Formula	Space group	Case	Functional	Mean electron mass [m_e]
wolframite indium tantalate	P2/c	under biaxial strain of -1% in the (010) plane	r2SCAN	1.05
C4O2S4	P2_1/c	-	rVV10	2.91